Ag2Ca3Zn(110) surface (space group No. 123), 5.1 Å film by r2SCAN+SOC → work function 2.78 eV
InMg2Rh3(110) surface (space group No. 123), 8.9 Å film by DFT-HSE06 → work function 4.36 eV
Ir2Nb(001) surface (space group No. 141), 12.0 Å film by DFT-PBEsol → work function 4.97 eV
Al2CoRh(110) surface (space group No. 225), 16.4 Å film by WC → work function 4.97 eV
TaMo, (001) film, about 11 Å thick ({110} on the underlying cubic axes) by HLE17 → work function 5.00 eV
CaIrTa(100) surface (space group No. 129), 8.9 Å film by DFT-PBEsol → work function 3.66 eV
TeZr3(110) surface (space group No. 123), 7.8 Å film by r2SCAN+D3(BJ)-ATM → work function 3.72 eV
TaNiGe (space group Pnma), (100) surface, 9.3 Å film by DFT-r2SCAN → work function 4.86 eV
IrW, slab model of the (110) surface, about 8 Å thick ({100} on the underlying cubic axes), with Ni for the outermost Ir by DFT-PBEsol → work function 4.35 eV
TiNiSi-type AlPdY(001) surface, 11.5 Å film by DFT-HSE06 → work function 3.24 eV
Al5Rh4Ru(110) surface (space group No. 123), 6.3 Å film by optB88-vdW → work function 4.99 eV
Ag3Pd(10-10) surface (space group No. 194), 9.8 Å film by r2SCAN-L → work function 4.44 eV